First-principles data

DFT-PBE predicts that monoclinic Ga₂O₃(001) (d_slab = 5.7 Å) has an average nearest-neighbor distance of 1.853 Å, a geometric slab thickness excluding atomic radii of 4.656 Å and a smallest interatomic separation of 1.819 Å.